Simulation summary

| Crystal | Space group | Case | Functional | Result |
|---|---|---|---|---|
| SnAgZr | I4mm | - | OFR2 | formation energy -0.13 eV per atom |
| CuNiLuLa | Amm2 | - | r²SCAN | formation energy -0.26 eV per atom |
| K2SeO4 | I4/mmm | - | GGA-PBEsol | lowest optical phonon at the zone centre (negative if imaginary) -353.3 cm⁻¹ |
| enargite-type copper thiophosphate | - | biaxially strained by -1.5% in the (010) plane, cell otherwise fixed | r²SCAN | energy relative to the unstrained cell 5.196 meV/atom; mean in-plane stress, positive in tension -3.351 GPa |
| PdFe2Pt | P4/mmm | - | WC | magnetic moment 1.65 μB per atom |
| ScCo3B2 | P6/mmm | +3% uniaxial strain along [11-20], other dimensions held | r2SCAN+rVV10 | theoretical band gap 0.00 eV |
| AlCuLaSi2 | I4mm | - | PET-OMat-S (machine-learned potential) | elastic constant C44 62.73 GPa; Poisson's ratio (Hill average) 0.310; longitudinal speed of sound in a polycrystal 5.181 km/s; transverse speed of sound in a polycrystal 2.718 km/s; elastic Debye temperature 341.9 K |
| Sr2SbSnP | P21/m | - | GGA-PBEsol | transverse speed of sound in a polycrystal 1.667 km/s; elastic Debye temperature 174.7 K |